DFT results

Calculations on rhombohedral ordered MnSi0.75Ge0.25 (R3, no. 146) with HSE06 (remark: doubtful: it includes the strain energy of another functional's geometry) yield a mixing enthalpy with respect to P213 MnSi and P213 MnGe of 31.32 meV atom⁻¹.